Simulation summary

gaseous Mo(CH3O)3Cl by r2SCAN-D4//ωB97X-D3(BJ) (remark: the singlet is spin-contaminated, so the true gap may be twice this) => ΔE_ST (singlet minus triplet) 43.2 kJ mol⁻¹
gaseous RhO(hfac)(CO)2, hfac: hexafluoroacetylacetonate by ωB97M-V//ωB97X-D3(BJ) (remark: a species has a lower, rearranged form) => ΔE_ST (singlet minus triplet) 8.4 kJ mol⁻¹
gaseous Rh(NH2)Cl2 by PBE0-D3(BJ)//ωB97X-D3(BJ) => ΔE_ST (singlet minus triplet) 11.8 kJ mol⁻¹
gaseous Rh(GeH2Cl)Cl2 by PBE0-D3(BJ)//ωB97X-D3(BJ) => ΔE_ST (singlet minus triplet) 13.2 kJ mol⁻¹
gaseous Ni((CH3)3CNH)Cp by PW6B95-D3(BJ)//ωB97X-D3(BJ) (remark: the singlet is spin-contaminated, so the true gap may be twice this) => ΔE_ST (singlet minus triplet) 36.0 kJ mol⁻¹
gaseous Re(SiClF2)Cl4 by PW6B95-D3(BJ)//ωB97X-D3(BJ) (remark: the singlet is spin-contaminated, so the true gap may be twice this; strong spin-orbit coupling is left out) => ΔE_ST (singlet minus triplet) 24.0 kJ mol⁻¹